Calculated properties

BaCa2Ti3F18 in No. 71 / DFT-PBEsol (remark: doubtful: the cell and its end members may not have kept one structure) / BaTiF6–CaTiF6 mixing energy (Fm-3m endmembers as reference) 16.34 meV/atom
Ba2CaTi3F18 in No. 71 / DFT-HSE06 (remark: doubtful: it includes the strain energy of another functional's geometry) / BaTiF6–CaTiF6 mixing energy (Fm-3m endmembers as reference) 12.85 meV/atom